Q: What does r²SCAN give for Co₃Ga₂ (space group P4/mmm)?
A: The bulk modulus B_0 is 182 GPa.

Q: What does r²SCAN give for Ni2ZnGe2 (space group P-3m1)?
A: The net magnetic moment μ is 0.00 μB/atom.

Q: What does r2SCAN+rVV10 give for interstitial Cl in GeAsTe2 (space group P4/mmm) (remark: for that concentration alone, with the framework broken)?
A: The binding energy (BE) of one additional Cl atom is 0.57 eV.

Task: estimate the r2SCAN+U result for K₂MgNiF₆ (space group Fm3̄m).
Answer: crystallographic density D_x 3.58 g/cm^3

Q: What does r²SCAN give for a neutral missing nitrogen atom in SrHf₃N₄ (space group P6₃/mmc) (N-rich regime)?
A: The E_form is 3.73 eV.

Task: estimate the r2SCAN+rVV10 result for NaInO₂ (space group R3̄m).
Answer: net magnetic moment μ 0.00 μB/atom

Q: What does HSE06 give for Sr6SnO8 (space group Fm-3m)?
A: The formation energy per atom is -2.59 eV/atom.

Task: estimate the r2SCAN+rVV10 result for ZnGeSbAs (space group Cc).
Answer: bulk modulus B_0 63 GPa

Q: What does r2SCAN+rVV10 give for Sc₉Al₃O₂ (space group P3̄m1)?
A: The bulk modulus B_0 is 93 GPa.

In the lab, Fe2(SO4)3 (P21/c) shows an ordered moment of 4.52 μB (monoclinic, for Fe, 4.2 K, both Fe sites constrained equal, powder neutron diffraction).
Q: What does r2SCAN+U give for Fe₂(SO₄)₃ (space group P2₁/c)?
A: The maximum atomic magnetic moment μ_max is 4.06 μ_B, the μ_0M is 0.00 T and the energy gain of the FM state over the most stable alternative spin configuration is -16 meV per magnetic atom.

Q: What does r2SCAN+rVV10 give for Ti₆C₅ (space group C2/m)?
A: The bulk modulus B_0 is 219 GPa.

When KMgCl3 (Pnma) is measured, the density is 2.34 g/cm³ (orthorhombic perovskite, single crystal, direct density measurement).
Q: What does r2SCAN+rVV10 give for orthorhombic KMgCl₃?
A: The crystallographic density D_x is 2.41 g/cm^3, the energy relative to competing phases is -24 meV/atom and the cohesive energy of the solid is 3.63 eV/atom.

Q: What does r2SCAN+rVV10 give for Y₄ThN₅ (space group I4/m)?
A: The formation energy per atom is -1.99 eV/atom.

Q: What does r²SCAN give for Mg₂CoGa₃ (space group Cmcm)?
A: The elongation of the equilibrium morphology is 1.16, the Wulff shape flatness is 1.23, the fractional area of the dominant set of symmetry-equivalent faces on the Wulff polyhedron is 37 %, the Wulff-shape surface energy Σγ_hkl A_hkl/ΣA_hkl is 0.89 J m⁻², the energy of formation for a particle 5 nanometres in size is -0.064 eV/atom and the sphericity (Wulff construction) is 0.93.

Task: estimate the PBEsol result for the (101̄0) Zr₄GaC₃ surface (space group P6₃/mmc).
Answer: workfunction 3.47 eV

Task: estimate the r2SCAN+rVV10 result for Bi₃AsS₆ (space group P2₁/m).
Answer: vacuum level difference across the freestanding monolayer 0.00 eV

Task: estimate the r²SCAN result for CuSb (space group P63/mmc).
Answer: net magnetic moment μ 0.00 μB/atom

Task: estimate the the study of a defect (r2SCAN, against HSE06's band edges) result for a selenium interstitial defect in Si(CN₂)₂ (space group Pn3̄m).
Answer: defect formation energy (DFE) with E_F at the center of the band gap, under defect-favoring growth conditions 2.25 eV and interstitial formation energy at mid-gap (elemental reference) 2.25 eV

Q: What does the study of a defect (r2SCAN, against HSE06's band edges) give for interstitial H in Ga2Al4O9 (space group P-3c1)?
A: The defect formation energy (DFE) with E_F at the center of the band gap, under defect-favoring growth conditions is 1.55 eV.

Q: What does r²SCAN give for BePo (space group R3m) (no spin)?
A: The formation energy per atom is -0.10 eV/atom.

Q: What does r²SCAN give for ZrNb₅C₆ (space group C2/m)?
A: The volume per atom is 11.5 Å³ per atom.

Q: What does r²SCAN give for Al2VO5 (space group Cmcm)?
A: The volume per atom is 10.0 Å³ per atom.

Q: What does DD-r2SCANH with spin-orbit coupling give for BaTi₆O₁₃ (space group P1̄)?
A: The excess of the smallest direct bandgap over the fundamental bandgap at the DD-r2SCANH level is 0.02 eV.

Q: What does HSE06+D3 give for Pb2Ti3O8 (space group C2/m)?
A: The calculated VBM–CBM gap is 2.83 eV.